Computed values

Crystal, Symmetry, System, Theory, Volume that one added Ca atom takes up [Å³], Change of the cell's net moment with one Ca atom added [μB]
Ga4SnSb2Te, "I-42m, #121", Ca_i, r2SCAN+rVV10, 47.4, 0.00